Crystal; Symmetry; Case; Theory; Remark; Result
LaCu3Al2; P6/mmm; -; PET-OMat-S (machine-learned potential); -; lowest zone-center optical phonon frequency (negative if imaginary) 32.14 1/cm
SrCu2GeP; I4mm, No. 107; -; DFT-PBEsol; -; "lowest zone-center optical phonon frequency (negative if imaginary) 68.87 1/cm; 300 K lattice-scattering resistivity in the basal plane 14.06 uOhm cm; phonon resistivity ρph parallel to c at T = 300 K 18.16 uOhm cm; electron-phonon mass enhancement parameter λ 0.252; 300 K electron mean free path 12.87 nm"
VGaF6; R-3, No. 148; +2.25% (0001) biaxial strain, out-of-plane dimension fixed; DFT (LDA); doubtful: it relaxed to a cell whose proportions differ from the given one's by over 8%; lowest zone-center optical phonon frequency (negative if imaginary) 154.5 1/cm
MgScPtZn; F-43m; -; PET-MAD-S 1.6 (machine-learned potential); -; lowest zone-center optical phonon frequency (negative if imaginary) 93.13 1/cm
Zr2Sn2PtS10; P-3m1; at 1.5 GPa; r2SCAN+D3(BJ); -; lowest zone-center optical phonon frequency (negative if imaginary) 19.51 1/cm
Sr2IrO3; Immm, No. 71; -; DFT (r2SCAN); -; lowest zone-center optical phonon frequency (negative if imaginary) 114.7 1/cm
ordered In2Se2.5S0.5; Pm, No. 6; -; hybrid DFT (HSE06); -; lowest zone-center optical phonon frequency (negative if imaginary) 17.94 1/cm
MgCd2ZnSSe3; Pm; -; PET-OMAD-S (machine-learned potential); -; lowest zone-center optical phonon frequency (negative if imaginary) 30.50 1/cm
ScPdZnSn; F-43m, No. 216; -; DFT-PBEsol; -; lowest zone-center optical phonon frequency (negative if imaginary) 100.4 1/cm
hcp Ir; -; -; PET-OMat-S (machine-learned potential); -; lowest zone-center optical phonon frequency (negative if imaginary) 108.5 1/cm
ordered HfSe1.5Te0.5; Cm, No. 8; -; rVV10; -; lowest zone-center optical phonon frequency (negative if imaginary) 50.39 1/cm
Al2NP; R3m, No. 160; -3% biaxial strain parallel to (0001); DFT (r2SCAN); -; lowest zone-center optical phonon frequency (negative if imaginary) 158.6 1/cm
Pb5HgTe6; C2/m, No. 12; -; GFN1-xTB (tight binding); -; lowest zone-center optical phonon frequency (negative if imaginary) 40.32 1/cm
hexagonal diamond Sn; P63/mmc; -; MACE-MPA-0 (machine-learned potential); -; lowest zone-center optical phonon frequency (negative if imaginary) 38.45 1/cm
Cd2AgGaTe4; I-42m, No. 121; with the lattice vectors of Mg2AgGaTe4; DFT (r2SCAN); -; lowest zone-center optical phonon frequency (negative if imaginary) 29.29 1/cm
HfZrSnSe6; R3; -; r2SCAN+rVV10; -; lowest zone-center optical phonon frequency (negative if imaginary) 46.28 1/cm
CaMgScWO6; Cm, No. 8; -; SevenNet-0 (machine-learned potential); -; lowest zone-center optical phonon frequency (negative if imaginary) 104.4 1/cm
trigonal BaSi2; P-3m1, No. 164; +1.5% biaxial strain parallel to (10-10); HSEsol; -; lowest zone-center optical phonon frequency (negative if imaginary) 138.9 1/cm
ordered SrS0.25Se0.75; Pmmm, No. 47; -; DFT (r2SCAN); -; "lowest zone-center optical phonon frequency (negative if imaginary) 72.14 1/cm; orientation-averaged phonon thermal conductivity at 300 K 8.274 W m-1 K-1; direction-averaged lattice contribution to the thermal conductivity at 300 K with every element isotopically pure 8.476 W m-1 K-1"
BiSI; P21/m; on the lattice of BiSBr; r2SCAN+D3(BJ); -; lowest zone-center optical phonon frequency (negative if imaginary) 48.08 1/cm
ordered In0.25Al0.75Bi; P3m1, No. 156; with the lattice vectors of InAl3Sb4; DFT (r2SCAN); -; lowest zone-center optical phonon frequency (negative if imaginary) 14.81 1/cm
Ni2InSb; P-6m2, No. 187; -; DFT-PBEsol; -; "lowest zone-center optical phonon frequency (negative if imaginary) 136.3 1/cm; 300 K lattice-scattering resistivity in the basal plane 5.550 uOhm cm; phonon resistivity ρph parallel to c at T = 300 K 18.36 uOhm cm; electron-phonon mass enhancement parameter λ 0.259; 300 K electron mean free path 13.16 nm"
CaS2; I4/mcm, No. 140; -; DFT (LDA); -; lowest zone-center optical phonon frequency (negative if imaginary) 81.99 1/cm
Ag3AsSe4; P-43m; -; DFT-PBEsol; -; lowest zone-center optical phonon frequency (negative if imaginary) 19.71 1/cm